Calculated properties

When Au vacancy in AuAl in P21/m (the 2e Au site whose nearest neighbor is Al at 2.61 Å, cell with β = 92°) is calculated with LAK + defect scattering theory (remark: not checked against measurements), the isotropic average of the dilute-limit defect resistivity per at.% is 7.93 μΩ cm per at.%.
We ran DFT (r2SCAN) on the 36 Zn atoms in amorphous In-Zn oxide (In:Zn = 1:1) (defect-free, quenched sample 1) (remark: such values missed their lab check; a learned potential made the glass) and found that its overall mean magnitude of the ⁶⁷Zn NMR quadrupolar coupling C_Q is 22.6 MHz, its average magnitude of C_Q(⁶⁷Zn) for the 33 Zn atoms bonded to 4 O is 22.5 MHz and its average magnitude of C_Q(⁶⁷Zn) for the 3 Zn atoms bonded to 5 O is 23.0 MHz.
We ran rev-vdW-DF2 on the reaction H2* → 2 H* on Mo(110) precovered with 2.3 PhEt per nm² (1.75 nm² cell, PhEt: ethylbenzene) (remark: not checked against measurements; it may split as it lands) and found that its energy change of the surface reaction, each species adsorbed on its own is -0.94 eV.
We ran hybrid DFT (HSE06) on fluorine substituting for oxygen in amorphous indium gallium zinc oxide (In:Ga:Zn = 3:1:2) (O site, original bond lengths Ga–O 1.85 Å, Zn–O 2.02 and 2.05 Å, In–O 2.11 Å) (remark: a learned potential made the glass; not checked against measurements; one site in one model) and found that its ΔE_rxn of O vacancy filling (½F₂ reference, charge 0 → +1, E_F = E_C, negative when favored) is -3.95 eV and its ΔE_rxn of O vacancy filling (½F₂ reference, charge +2 → +1, E_F = E_C, negative when favored) is -3.35 eV.
When fluorine substituting for oxygen in amorphous indium gallium zinc oxide (In:Ga:Zn = 1:3:6) (O site, originally CN = 4 with r(O–Zn) = 1.97, 1.97, 1.98, 2.07 Å) is calculated with DFT (r2SCAN) (remark: a learned potential made the glass; not checked against measurements; one site in one model; in a larger cell the conduction band may take its electrons; the ion has left its site, so it's more like an interstitial near a neutral vacancy), the E_CBM - E(+1/−1) is -0.58 eV.
We ran r²SCAN+rVV10 on an isolated Ru adatom on Co(0001) with 25% Mn in the top layer (remark: this method missed its lab check on metal adatoms; functionals disagree on its spin; the added element's arrangement is assumed) and found that its adsorption energy relative to the free atom (negative = bound) is -5.632 eV.
We ran ωB97M-V//ωB97X-D3(BJ) on gaseous LaFCl (name: chlorofluorolanthanum) (remark: not checked against measurements) and found that its EA_adiab is 1.11 eV.
We ran B3LYP-D4/C-PCM on the intermediate in the aqueous cleavage of the Si-N bond of Si(OH)3-NH2 (a cluster model of silicon nitride) by HF2⁻ with NH4⁺ (3 further explicit waters, etchant at 1 mol/L, its parts already together, associative path; at this point: adduct) and found that its silicon–nitrogen separation along the bond to the leaving group is 1.968 Å, its Si–F distance to the incoming group is 1.708 Å and its entering group–reaction centre–leaving group bond angle is 178 deg.
We ran RPBE + a Boltzmann size-effect model on NbRh3 in P63/mmc (averaged over orientations, single crystal with fully diffuse surfaces) (remark: not checked against measurements; its bulk resistivity comes from a calculation that missed its lab check) and found that its 295 K resistivity of a 5 nm-thick film is 22.0 μΩ cm, its 295 K resistivity of a 10 nm-thick film is 17.1 μΩ cm, its 295 K resistivity of a 20 nm-thick film is 14.5 μΩ cm and its 295 K resistivity of a 50 nm-thick film is 13.0 μΩ cm.
When the band of the symmetric N-H stretch of hydrogen-bonded NH2 bonded to two Si (one mode per cell) at the reacting site after the step N-MoF5* + NH3 → N-MoF4(NH2)* + HF (earlier: MoF6 binds at N-H and loses F as HF; one surface proton had also moved) on β-Si3N4(0001) with 6.0 NH2 and 6.0 NH per nm² (1.5 nm² cell) is calculated with rev-vdW-DF2 (remark: the product may have lower forms), the mean bond length ⟨r⟩ of the stretching bonds is 1.055 Å.
When Ta(C₂H₅)Br₄* + H* → TaBr₄* + C₂H₆* on Al-terminated Al₃Ta(110) is calculated with r²SCAN+rVV10//rev-vdW-DF2 (remark: the same calculation in rev-vdW-DF2 missed its lab check; a lower minimum lies just before the saddle), the E_a relative to separately adsorbed reactants is 0.42 eV.
When SiCl2I adsorbed on Ru/Si-terminated CsCl-type RuSi(110) is calculated with rev-vdW-DF2, the minimum adsorbate–surface Si–Ru distance is 2.35 Å, the minimum adsorbate–surface I–Ru distance is 2.78 Å, the r(Cl–Si) within the adsorbate is 2.09 Å and the r(Si–I) within the adsorbate is 2.66 Å.
When the removal of one surface atom as RuF3(g) on Ru(0001)-(2×2)-O (0.25 ML, hcp sites) after adsorption of 23.8 F/nm² (1.01 nm² supercell) is calculated with r²SCAN+rVV10 (remark: not checked against measurements; a rebuilt layer, which a real surface needn't reach; an upper bound), the E_removal (easiest site found, any ligands from the surface) is 3.94 eV.
We ran ωB97M-V/SMD//B3LYP-D4 on the aqueous oxidation of the Si-Si bond of SiH2(OH)-Si(SiH3)(GeH3)2 (a cluster model of SiGe) by peracetic acid (3 more waters included explicitly, 1 mol dm⁻³ etchant, oxidation proceeds stepwise) (remark: this method missed its lab check; the change with temperature is unreliable) and found that its ΔG‡(80 °C, largest rise from reactants or any earlier minimum) is 91.5 kJ mol⁻¹ and its log₁₀(k_TST/s⁻¹) per bond (80 °C, [etchant] = 1 M) is -0.7.
We ran hybrid DFT (HSE06) on C on Si's site next to interstitial N in diamond cubic Si in Fd-3m (charge 0, spin 1/2, about C1 symmetry, nucleus: Si with 4 Si at 2.35 to 2.37 Å, 5.09 Å from the atom with the most spin) (remark: the isotropic part lacks core polarization) and found that its weakest principal silicon-29 hyperfine coupling is -32.0 MHz, its intermediate-magnitude principal value of the ²⁹Si hyperfine tensor is -32.2 MHz and its silicon-29 hyperfine interaction along the principal axis of strongest coupling is -38.2 MHz.
When the reaction Rh(acac)* → Rh(acac)(g) at the added Rh atom (originally bonded to 3 Rh) on (111) surface of rhodium with one adatom (1.55 nm² supercell) is calculated with RPBE//r²SCAN+rVV10 (remark: not checked against measurements; another spin state is close in energy; its electronic state is in doubt; r2SCAN+rVV10's magnetism here may be an artefact), the energy cost of releasing the etch product from the surface into the gas phase is 2.05 eV.